DFT-LDA run on perovskite cell of 8 BaZrO3 units with co-substitution of 1 Zr by Sc and 1 O by F, Pm-symmetry configuration, lowest in energy of those found, stress σ = 0, pseudocubic directions with c ≥ b ≥ a (remark: not checked against measurements; includes local shifts around the defects) finished: site-averaged Zr polar displacement δ_a = 0.000 Å, average polar displacement of Zr along b = 0.024 Å, average c-axis polar displacement of zirconium atoms = 0.000 Å